DFT results

At the r2SCAN meta-GGA level, NbAlN2 [P63/mmc, No. 194] shows a volume of 9.4 Å³ per atom.
According to r2SCAN meta-GGA, Sc4MnNi [F-43m] has a volume of 20.3 Å³ per atom.
At the r2SCAN+U level, Nb2TiO5 [R-3, No. 148] shows a volume of 12.5 Å³ per atom.
At the r2SCAN+rVV10 level, Hg3P2I2 [R-3m, No. 166] shows a volume of 30.0 Å³ per atom.
At the r2SCAN meta-GGA level, NaLa2Ta3O11 [Pn-3] shows a volume of 13.1 Å³ per atom.
According to r2SCAN meta-GGA, IrThRb2O6 [R3, No. 146] has a volume of 18.2 Å³ per atom.
At the r2SCAN meta-GGA level, CaY2HfSe6 [R3] shows a volume of 27.8 Å³ per atom.
At the r2SCAN meta-GGA level, Au5Ca [F-43m, No. 216] shows a volume of 19.7 Å³ per atom.
According to r2SCAN meta-GGA, SnHfSrS5 [P21/m, No. 11] has a volume of 23.7 Å³ per atom.
According to r2SCAN+rVV10, RuAuF7 [P21/c, No. 14] has a volume of 14.3 Å³ per atom.
At the r2SCAN meta-GGA level, Ca4P2Te [I-42d] shows a volume of 25.8 Å³ per atom.
At the r2SCAN meta-GGA level, Cu5C2S [P1, No. 1] shows a volume of 12.5 Å³ per atom.